LDA predicts that LiNiBr4 in I-4 has an E_f of -0.83 eV per atom. HSE06 predicts that IrRhCdAl in F-43m has an E_f of -0.56 eV per atom. MACE-MPA-0 (machine-learned potential) gives Rb2Cu2SSe in Amm2 an E_f of -0.74 eV per atom. optB88-vdW predicts that Sc4MoWN8 in F222 (remark: doubtful: it includes the strain energy of another functional's geometry) has an E_f of -1.32 eV per atom. PBEsol predicts that ScCo2In in Fm-3m has an E_f of -0.27 eV per atom. r²SCAN predicts that CsLiH4N2 in Pm has an E_f of -0.41 eV per atom. HSE06 predicts that ZnZrRuRh in F-43m has an E_f of -0.73 eV per atom. HSE06 gives Mo2Ge in I4/mmm an E_f of 0.01 eV per atom. BEEF-vdW predicts that Ba3GeO in Imma has an E_f of -1.40 eV per atom. SevenNet-0 (machine-learned potential) gives SnHgSe2 in P63mc (remark: doubtful: it includes the strain energy of another functional's geometry) an E_f of -0.19 eV per atom. r2SCAN+D3(BJ) predicts that Sb2S2Se in R-3m has an E_f of -0.28 eV per atom. HSE06 predicts that NbAl in P21/m (remark: doubtful: it includes the strain energy of another functional's geometry) has an E_f of -0.38 eV per atom. BLYP predicts that BaAuZnIn in R3m has an E_f of -0.50 eV per atom. r²SCAN gives Cd2BeS2Te in I-4m2 an E_f of -0.69 eV per atom. HSE06 predicts that Ta2VMo2 in R-3m has an E_f of -0.09 eV per atom. LDA gives Cd3HgZn2Se6 in Cm an E_f of -0.51 eV per atom. PET-OMat-S (machine-learned potential) gives TaNbWZn in I4/mmm an E_f of -0.01 eV per atom. MS-PBEl gives Hf4O in Pm-3m an E_f of -1.03 eV per atom. PBEsol predicts that K3Sc3Te5Se in Cm has an E_f of -1.31 eV per atom. rSCAN gives CaInSiH in P3m1 an E_f of -0.31 eV per atom. PBEsol predicts that La4N2O3 in C2/m has an E_f of -2.44 eV per atom. HSE06 gives Mg4Sn3GeN8 in P1 (remark: doubtful: two programs disagree under PBEsol) an E_f of -0.42 eV per atom. PBEsol predicts that PtRhCu2 in Fm-3m has an E_f of 0.05 eV per atom. OFR2 gives AlPSSe3 in P1 an E_f of -0.46 eV per atom.